Simulation summary

| formula | case | method | remark | ΔE = E_final − E_initial [eV] |
|---|---|---|---|---|
| an O vacancy near the interface of HfO2/SiO2 on Si0.5Ge0.5(001) strained to Si | 0.3 Å into the Si0.5Ge0.5 from interface 1, the upper (001) face of Si0.5Ge0.5 against SiO2, total charge 0, reaction: Si-Si + HF → Si-F + H-Si | RPBE | one path at one site in one model; an end point may not be fully relaxed; the path dips below its start; not checked against measurements | -0.76 |